Computed values

Compound	Theory	C-H distance in the transition state (breaking bond) [Å]	Magnitude of the transition state's imaginary frequency (rigid slab) [cm-1]	Net Bader charge on the adsorbate in the transition state [e]	Zero-point correction to the forward barrier [eV]
the reaction cyclo[CH(O)CH2CH2CHCHCH]* → cyclo[CCHCH(O)CH2CH2CH]* + H* on Ru(0001)	rev-vdW-DF2	1.65	819	-0.91	-0.16